Within r2SCAN+rVV10, Gd3Cu3Sb4 in I-43d is found to have a crystal density of 8.72 g/cc, an energy above the convex hull of competing phases of -12 meV/atom and a cohesive energy of the solid of 4.49 eV/atom.

Within r2SCAN+D4, TiI3Br in Pc is found to have a crystal density of 4.56 g/cc and an energy above the convex hull of competing phases of 27 meV/atom.

Within r²SCAN, BeTa4B in P4/nbm is found to have a crystal density of 14.59 g/cc, a cohesive energy of the solid of 7.37 eV/atom and a density of states at the Fermi energy of 0.43 per eV per atom.

AuTeI in P21/c was studied in r2SCAN+rVV10, where its crystal density equals 7.62 g/cc, its energy above the convex hull of competing phases equals -28 meV/atom and its cohesive energy of the solid equals 2.72 eV/atom.